Simulation summary

crystal; space group; system; functional; remark; result
4H-SiC; -; B_C–Ga_Si complex, 4H polytype, charge -1, spin 1/2, on the hexagonal site of Si and the quasi-cubic site of C, about Cs symmetry, nucleus: C with 3 Si at 1.85 Å and 1 Ga at 1.98 Å, 3.31 Å from the atom with the most spin; DD-PBE0 on HSE06 geometries; -; "isotropic HFCC for ¹³C 6.25 MHz; b(¹³C) (where A∥ = a + 2b) 3.94 MHz; Voronoi atomic spin population ρ 0.035 electrons"
C; Fd-3m; Mg_C–S_C complex, charge +1, spin 1/2, about C3v symmetry, nucleus: C with 4 C at 1.51 to 1.55 Å, 2.31 Å from the atom with the most spin, mean of 6 alike; r2SCAN on HSE06 geometries; in a test radical the isotropic part was over 25% off the all-electron value; "isotropic HFCC for ¹³C 8.83 MHz; b(¹³C) (where A∥ = a + 2b) 1.41 MHz"